{"formula": "gas-phase oxidative addition IrCp(CO) + H2O → IrHCp(OH)(CO)", "xc": "ωB97X-D3(BJ)", "transition-state entropy relative to the separated reactants at 298 K and 1 bar for the triplet pathway [J/(mol K)]": -131.9, "vibrational zero-point energy of the triplet transition state relative to that of the isolated reactants [kJ/mol]": -7.1}
{"formula": "the gas-phase reaction Ru(cymene) + Si(OH)4 → RuH(OSi(OH)3)(cymene)", "case": "second reactant: a molecular model of a silanol, in a model with no Si-H; surface modeled: silica; cymene: p-cymene", "xc": "ωB97X-D3(BJ) (ωB97X-V for some structures)", "remark": "another of the model's groups binds in the highest saddle, which may lie too low", "transition-state entropy relative to the separated reactants at 298 K and 1 bar for the triplet pathway [J/(mol K)]": -179.6, "vibrational zero-point energy of the triplet transition state relative to that of the isolated reactants [kJ/mol]": -6.8}